DFT results

| Compound | System | Method | Remark | Quadrupole coupling C_Q of ⁶⁷Zn [MHz] |
|---|---|---|---|---|
| a-InGaZnO$_{4}$ cooled at a rate of 270 × 10¹² K/s | Zn atom (bonded to 4 O and 1 H; to 6 O without the defect; 1.80 Å from the defect) at interstitial H (charge -1; as H on metal; nearest metals Ga at 1.8 Å, Zn at 1.8 Å, Zn at 2.0 Å, Ga at 2.7 Å and In at 3.5 Å) | HSE06 on r²SCAN geometries | such values missed their lab check; a learned potential made the glass; usually not the lowest form at this charge | 20.9 |